Simulation summary

- aqueous GeH(GeH3)2-H + OH⁻ reaction (Ge–H scission in a cluster model of Ge), 4 further explicit waters, etchant at 1 mol/L, direct path with no adduct: ωB97M-V/SMD//B3LYP-D4 (remark: this method missed its lab check) reactant-complex free energy at 25 °C, referenced to the free reactants 28.0 kJ/mol, relative Gibbs energy ΔG of the intermediate (bond cleaved, incoming group bound to the central atom, 25 °C, separated reactants as zero) 113.1 kJ/mol, ΔG(separated reactants → TS2) at 25 °C (H transfer) 119.5 kJ/mol, ΔG of the product complex vs. separated reactants (25 °C) 21.2 kJ/mol
- the aqueous cleavage of the Ga-O bond of Ga(OH)2(H2O)-OGa(OH)2(H2O) (a cluster model of Ga2O3) by HBr, 3 further explicit waters, etchant at 1 mol/L, its parts already together, a path on which the metal first binds the new group: LC-ωPBE-D3(BJ)/SMD//B3LYP-D4 (remark: this method missed its lab check; includes the metal's uptake of water; the metal may hold too few waters; forms with a further bridge, which can be much lower, were left out) reactant-complex free energy at 25 °C, referenced to the free reactants -10.0 kJ/mol, relative Gibbs energy ΔG of the intermediate (bond uncleaved, incoming non-water group bound to the metal, 25 °C, separated reactants as zero) -42.9 kJ/mol, Gibbs free energy of TS2 (Ga–O bond cleavage) relative to the separated reactants at 25 °C -4.9 kJ/mol, ΔG of the product complex vs. separated reactants (25 °C) -33.3 kJ/mol
- the aqueous cleavage of the Ge-O bond of GeH3-OH by HCl, 3 further explicit waters, etchant at 1 mol/L, its parts already together, associative path: ωB97M-V/SMD//B3LYP-D4 (remark: this method missed its lab check) reactant-complex free energy at 25 °C, referenced to the free reactants 8.0 kJ/mol, free energy of TS1 with respect to the isolated reactants at 25 °C (Ge–Cl formation with 2 H transfers) 26.4 kJ/mol, ΔG(INT) vs. separated reactants (adduct, 25 °C) -4.2 kJ/mol, ΔG of the product complex vs. separated reactants (25 °C) -6.3 kJ/mol
- the aqueous cleavage of the Si-O bond of Si(CH3)3-OSi(OH)3 (a cluster model of a silylated oxide or low-k film) by water (helped by ethylenediamine), 3 further explicit waters, etchant at 1 mol/L, associative path: ωB97M-V/SMD//B3LYP-D4 (remark: this method missed its lab check) reactant-complex free energy at 25 °C, referenced to the free reactants 3.5 kJ/mol, activation free energy from the separated reactants to the first transition state (Si–O bond formation) at 25 °C 89.0 kJ/mol, ΔG(INT) vs. separated reactants (adduct, 25 °C) 73.8 kJ/mol, Gibbs free energy of TS2 (Si–O bond cleavage) relative to the separated reactants at 25 °C 74.6 kJ/mol, ΔG of the product complex vs. separated reactants (25 °C) 18.1 kJ/mol